PdPt intermetallic (P4/mmm, no. 123), lattice fixed to that of PdNi / PBEsol / c13 497.7 GPa / c33 638.9 GPa / c44 231.9 GPa / Poisson's ratio (Voigt–Reuss–Hill average) 0.379 / polycrystalline longitudinal sound velocity 6.033 km/s / polycrystalline shear wave velocity 2.662 km/s
BeZnTe2 (P3m1) / MACE-MPA-0 (machine-learned potential) / minimum optical phonon frequency ω_min at the Γ point (imaginary modes negative) 54.83 cm-1